When Sn (Ia-3) (-2% uniaxial strain along [001]) is calculated with DFT-PBEsol, the density of states within about 0.2 eV of the Fermi level is 0.294 states/eV per atom, the energy relative to the unstrained cell is 1.992 meV/atom and the uniaxial stress, positive in tension is -0.945 GPa.

When VMoS4 (C2/m, #12) is calculated with DFT-r2SCAN, the density of states within about 0.2 eV of the Fermi level is 0.546 states/eV per atom.

When NbMo4 (R-3m) is calculated with DFT (LDA), the density of states within about 0.2 eV of the Fermi level is 0.848 states/eV per atom.

When L12 TaIr3 (Pm-3m, #221) is calculated with optB88-vdW, the density of states within about 0.2 eV of the Fermi level is 0.373 states/eV per atom, the mean Fermi velocity is 6.010 10⁵ m/s, the shear modulus (Hill average) is 203.4 GPa, the Young's modulus (Hill average) is 504.7 GPa, the elastic constant C11 is 530.3 GPa and the elastic constant C12 is 221.6 GPa.